Computed values

Formula	Space group	Functional	Electronic DOS at the Fermi energy [per eV per atom]
LaAu4Ge	Cmcm	r²SCAN	0.31